Computed values

Within transition-state theory on HSE06-D3(BJ)//r²SCAN+rVV10, the reaction Ru(C6H6)(chd·H)* + H2 → Ru(chd·H)(H2)* + C6H6 (with the co-reactant's H-H bond parted) on amorphous HfO2 carrying chemisorbed O-Ru(C6H6)(chd·H)* (from Ru(C6H6)(chd) + O-H*, H added to chd), 6.7 OH per nm² (1.19 nm² cell, gas at 10 Pa) (remark: not checked against measurements; a lower path may exist; a structure isn't fully relaxed; one patch of a glass that a learned potential made; the saddle may be that of another motion; with estimated vibrations) is found to have a log10 of net reaction events per site per second at 150 °C, disregarding competing reactions of -12.6, a log10 of net reaction events per site per second at 250 °C, disregarding competing reactions of -9.5, a log10 of net reaction events per site per second at 350 °C, disregarding competing reactions of -7.5 and a log10 of net reaction events per site per second at 450 °C, disregarding competing reactions of -6.0.

Within transition-state theory on optB88-vdW//r²SCAN+rVV10, the reaction Ru(tmm)(CO)3 → C7H5O3Ru* + H* (by C-H scission, and then H2O leaves to the gas; Ru(tmm)(CO)3 = tricarbonyl(trimethylenemethane)ruthenium) at a full inhibitor layer of 3-hexyne (bound by hexyne + H* → C6H11*; 2.8 per nm²) on wurtzite CoO(0001) with 5.7 bridging OH per nm² (a model of cobalt's native oxide) (1.40 nm² cell, gas at 10 Pa) (remark: not checked against measurements; an unconfirmed saddle; this method nearly closes the oxide's gap; with estimated vibrations) is found to have a log10 of net reaction events per site per second at 150 °C, disregarding competing reactions of -32.3, a log10 of net reaction events per site per second at 250 °C, disregarding competing reactions of -25.5 and a log10 of net reaction events per site per second at 350 °C, disregarding competing reactions of -20.9.

Within transition-state theory on rev-vdW-DF2//r²SCAN+rVV10, the reaction Ru(tmm)(CO)3 → Ru(tmm)(CO)2* + CO* (Ru(tmm)(CO)3 = tricarbonyl(trimethylenemethane)ruthenium) on bare Cu(110) slab (1.08 nm² cell, gas at 10 Pa) (remark: this method missed its lab check on sticking probabilities; a higher saddle may lie on the way; the adsorbed molecule has a nearly broken bond; the product can fall back, so it assumes a further step that takes 1 s; with estimated vibrations) is found to have a log10 of net reaction events per site per second at 150 °C, disregarding competing reactions of -7.1, a log10 of net reaction events per site per second at 250 °C, disregarding competing reactions of -5.5, a log10 of net reaction events per site per second at 350 °C, disregarding competing reactions of -4.5 and a log10 of net reaction events per site per second at 450 °C, disregarding competing reactions of -4.0.

The reaction MoCl5 → MoCl4* + Cl* at a full inhibitor layer of CF3C2H4SH (bound by CF3C2H4SH → C3H4SF3* + ½ H2; 5.6 per nm²) on TiN(100) (clean surface) (1.78 nm² cell, gas at 10 Pa) was studied in transition-state theory on rev-vdW-DF2//r²SCAN+rVV10 (remark: not checked against measurements; from a constrained structure, not a true saddle; the final products' energy is unknown; the top may be a constrained point on the way into the layer; with estimated vibrations), where its log10 of net reaction events per site per second at 250 °C, disregarding competing reactions equals -50.7, its log10 of net reaction events per site per second at 400 °C, disregarding competing reactions equals -39.8 and its log10 of net reaction events per site per second at 550 °C, disregarding competing reactions equals -32.9.